According to PBEsol, TaNb8 (space group I4/mmm) has a shear modulus of elasticity of 33 GPa and a Young's modulus E of 94 GPa.

According to RPBE, Pd6Pt3Ga (space group P21/m) has a ΔE_H (RPBE) of -0.46 eV, a ΔE_S (RPBE) of -1.591 eV and a ΔE_H* − ΔE_S* (RPBE) of 1.13 eV.

At the r2SCAN+rVV10 level, the (001) facet of ThSnSe (space group P4/nmm) shows a workfunction of 3.8 eV.

According to r2SCAN, Ba2CaMgAl2F14 (space group C2/c) has a magnetic moment of 0.0 μB/atom.

According to r2SCAN, the (110) facet of cubic Hf3N4 (space group I-43d) has a surface energy σ of 2.4 J m⁻².

At the r2SCAN level, Ni3Ir2 (space group R-3m) shows a mean atomic volume of 12 Å3/atom.

At the r2SCAN level, Sr4CaAu2O8 (space group I4/mmm) shows a magnetic moment of 0.0 μB/atom.

According to r2SCAN+U, Fe8VO4(PO4)7 (space group P1) has a ρ of 2.59 g/cm^3 and a signed distance to the hull of all other phases (positive above) of 35 meV/atom.